{"compound": "substitutional C at the Si site near the interface between SiO2 and the polar faces of 4H-SiC", "system": "0.8 Å into the 4H-SiC from interface 1, the Si face, (0001), of 4H-SiC against SiO2, at a site bonded to 3 C + 1 O", "method": "r2SCAN", "remark": "one site in one model; not converged with the cell's size; the same calculation in HSE06 missed its lab check", "effective correlation energy U_eff at charge state -1 [eV]": 0.23}
{"compound": "O2 adsorption complex on clean Ti(0001)", "system": "coverage 0.84 per nm², reacted: split into 2 × O (on Ti), 1 O-O bond opened", "method": "vdW-DF2", "shortest bond from adsorbate O to surface Ti [angstrom]": 1.94}
{"compound": "single ruthenium adatom on ruthenium (0001) with zirconium on a quarter of the top-layer lattice sites", "method": "transition-state theory on r2SCAN+rVV10", "remark": "not checked against measurements; the added element's arrangement is assumed", "hopping rate per path in the easiest direction at 25 °C [s⁻¹]": 2.2e-09, "hopping rate per path in the easiest direction at 100 °C [s⁻¹]": 4e-05, "hopping rate per path in the easiest direction at 250 °C [s⁻¹]": 3.0, "hopping rate per path in the easiest direction at 400 °C [s⁻¹]": 1500}
{"compound": "4H-SiC (P63mc) with Ge on 1.56% of the C sites (7.6×10²⁰ cm⁻³)", "system": "periodic array of neutral dopants, site beside 4 Si (quasi-cubic), at the undoped r2SCAN lattice, site symmetry 3m, no spin-orbit coupling", "method": "TASK on r2SCAN geometries", "remark": "not checked against measurements; another form is close in energy, and other methods may prefer it; the valence band edge is ill-defined", "mean energy of the Ge p level in the valence band (above the valence band edge) [eV]": -0.010, "bottom of the Ge p level in the valence band (above the valence band edge) [eV]": -0.11, "top of the Ge p level in the valence band (above the valence band edge) [eV]": 0.19, "filling of the Ge p level in the valence band [%]": 100, "share on Ge of the Ge p level in the valence band [%]": 27}
{"compound": "silicon", "space_group": "Fd-3m, No. 227", "system": "Si-site Sn impurity at the Frank partial bounding an extrinsic stacking fault, Burgers vector 1/3⟨111⟩, line along ⟨110⟩, fault plane (111), core structure: 5/7 ring, with every atom fourfold, one defect per 15.4 Å of line", "method": "r2SCAN", "Sn nearest-neighbour distance at the dislocation core (q = 0) [angstrom]": 2.57, "Löwdin charge on Sn at the dislocation core in charge state 0 [e]": 0.16, "separation between the most favourable binding site and the centre of the dislocation core in charge state 0 [angstrom]": 3.6, "excess Voronoi volume, in the undecorated dislocation core, of the lowest-energy site for defect charge 0 [%]": 10.2}
{"compound": "the gas-phase reaction Zr(NEtMe)4 → Zr(NEtMe)3 + NEtMe", "method": "PBE0-D3(BJ)", "remark": "not checked against measurements", "BDE at 298 K [kJ mol⁻¹]": 355.8, "ΔS of reaction at T = 298 K and p = 1 bar [J/(mol K)]": 206}
{"compound": "clean Mo(110)", "system": "C atom (bonded to O and 2 C, and to 2 Mo of the surface) of intact adsorbed acetylacetone (enol), 0.89 nm⁻² coverage", "method": "r2SCAN on r2SCAN+rVV10 geometries", "ground-state Bader charge of C [e]": 0.16, "Bader charge on core-ionised C, counting the hole's positive charge [e]": -0.69, "number of electrons gained by the adsorbate on core-hole formation from Bader analysis, which overestimates the charge transfer": 0.78}
{"compound": "the aqueous reaction H2O2 + Ge(OH)3(SnH3) → H2O + Ge(OH)3(OSnH3)", "system": "undissociated molecules at 1 mol/L in pure water, no explicit solvent", "method": "ωB97M-V/C-PCM//B3LYP-D4", "remark": "checked against only a few measurements", "Gibbs free energy of reaction at 25 °C [kJ mol⁻¹]": -356.6}
{"compound": "Hf2Pd2In", "space_group": "P4/mbm, No. 127", "system": "DFT-r2SCAN optimised crystal structure", "method": "LAK + Boltzmann transport with a constant relaxation time", "remark": "the same calculation in r2SCAN missed its lab check on Hall coefficients for a constant mean free path; so anisotropic that a polycrystal's value can lie far from the mean", "weak-field ordinary Hall coefficient at 295 K with the magnetic field along the a axis [×10⁻¹⁰ m³/C]": 1.75, "weak-field ordinary Hall constant at 295 K for a c-axis field (positive if hole-like) [×10⁻¹⁰ m³/C]": 8.09, "ordinary RH at 295 K (low-field limit, directional average, negative if electron-like) [×10⁻¹⁰ m³/C]": 3.86}
{"compound": "amorphous Si3N4 surface with 4.3 NH2 nm⁻² and 4.3 NH nm⁻²", "system": "reaction C6H5S* + H2 → PhSH + H* at a full inhibitor layer of benzenethiol (bound by PhSH + NH2* → C6H5S* + NH3; 3.4 per nm²), slab cell with a surface area of 1.16 nm²", "method": "r2SCAN+rVV10", "remark": "one patch of a glass that a learned potential made; the slab has a lower form", "H–S separation at the saddle point for the bond that forms [angstrom]": 1.69, "H–Si separation at the saddle point for the bond that forms [angstrom]": 1.73, "interatomic H–H distance at the TS for a bond that breaks [angstrom]": 0.97, "dTS(S–Si) of the bond cleaved in the reaction [angstrom]": 2.69, "lower bound on the imaginary frequency of the transition state [cm⁻¹]": 963, "ΔE_ZPE of the transition state with respect to the isolated reactants [eV]": 0.08}
{"compound": "InGaZnO4 (amorphous, low density, 4.75 g/cm³)", "system": "Ga atom (with a share of the trapped electrons; neighbours O at 1.82, 1.88 and 1.90 Å; nearest metal Zn at 2.59 Å; 1.62 Å from the defect) at an O vacancy (charge 0; the missing O was bonded to 2 Ga and 1 Zn; nearest metals Zn at 1.3 Å, Ga at 1.6 Å, Ga at 1.7 Å, Ga at 3.5 Å and In at 3.8 Å)", "method": "r2SCAN", "remark": "a learned potential made the glass", "additional s electron count in the atom's sphere compared with its defect-free value": 0.05}
{"compound": "amorphous InGaZnO_x (In/Ga/Zn molar ratio 1/1/4)", "system": "Zn atom (bonded to 4 O; 3.86 Å from the defect) at an O vacancy (charge 0; the missing O was bonded to 1 Ga and 3 Zn; nearest metals Zn at 1.5 Å, Ga at 1.6 Å, Zn at 2.2 Å, Zn at 2.6 Å and Zn at 2.8 Å)", "method": "r2SCAN", "remark": "not checked against measurements; a learned potential made the glass; includes a lasting rearrangement of the glass; with the core hole its sign may differ", "Zn 1s BE shift (initial state only) vs. mean Zn BE of the defect-free film [eV]": 0.12, "initial-state zinc 1s core-electron binding energy minus that of the same atom without the defect [eV]": -0.03}